First-principles data

According to WC, tetragonal Ni6SiSb (P4/mmm, no. 123) has an electronic density of states near the Fermi level (within about 0.2 eV) of 0.530 states/eV per atom. According to PBEsol, tetragonal ScYSe (P4/nmm, no. 129) (+1.6% biaxial strain in the (001) plane, other dimensions held) has an electronic density of states near the Fermi level (within about 0.2 eV) of 0.844 states/eV per atom, a strain energy E_s of 6.156 meV atom⁻¹ and an avg. in-plane stress (+ = tension) of 2.919 GPa. At the HISS level, monoclinic Al2Cd4Y3 (C2/m, no. 12) shows an electronic density of states near the Fermi level (within about 0.2 eV) of 0.519 states/eV per atom. At the PBEsol level, orthorhombic Bi3InAg2 (Amm2, no. 38) (+0.5% biaxial strain in the (001) plane) shows an electronic density of states near the Fermi level (within about 0.2 eV) of 0.423 states/eV per atom, a strain energy E_s of 0.254 meV atom⁻¹ and an avg. in-plane stress (+ = tension) of 0.330 GPa. At the LDA level, tetragonal GaSc5Te4 (I4/m, no. 87) (at 1 GPa) shows an electronic density of states near the Fermi level (within about 0.2 eV) of 0.525 states/eV per atom. At the HSE06 level, NiSi (Pmmn) (+1.8% shear strain between [010] and [100]) shows an electronic density of states near the Fermi level (within about 0.2 eV) of 0.186 states/eV per atom and an average v_F of 8.339 10⁵ m/s. According to PBEsol, tetragonal Ga2NbV2 (P4/mbm, no. 127) (-1.6% uniaxial strain along [110]) has an electronic density of states near the Fermi level (within about 0.2 eV) of 0.502 states/eV per atom, a strain energy E_s of 2.824 meV atom⁻¹ and a uniaxial tensile stress (negative in compression) of -3.961 GPa. According to r2SCAN, Ag2NiAl3 (P3m1) (remark: doubtful) has an electronic density of states near the Fermi level (within about 0.2 eV) of 0.341 states/eV per atom. According to optPBE-vdW, orthorhombic CuBa2P2 (Cmc2_1, no. 36) (+3% shear strain between [100] and [001]) has an electronic density of states near the Fermi level (within about 0.2 eV) of 0.620 states/eV per atom. At the r2SCAN level, cubic VNdO3 (Pm-3m, no. 221) shows an electronic density of states near the Fermi level (within about 0.2 eV) of 1.549 states/eV per atom and an electron spin polarization in an energy window around E_F of 99.99 %. At the HSE06 level, hexagonal Ni7Pt (P-6m2, no. 187) (on the lattice of CoNi7) shows an electronic density of states near the Fermi level (within about 0.2 eV) of 0.428 states/eV per atom, an electron spin polarization in an energy window around E_F of -50.87 % and a largest local spin magnetic moment μ_spin of 0.884 Bohr magnetons. At the PBEsol level, tetragonal Au2Mn (I4/mmm, no. 139) shows an electronic density of states near the Fermi level (within about 0.2 eV) of 0.314 states/eV per atom, an average v_F of 8.071 10⁵ m/s, an electron spin polarization in an energy window around E_F of 0.69 %, an isotropic shear modulus μ (Hill approximation) of 38.73 GPa, an aggregate Young's modulus Y (VRH) of 107.2 GPa and a single-crystal elastic constant C11 of 164.9 GPa.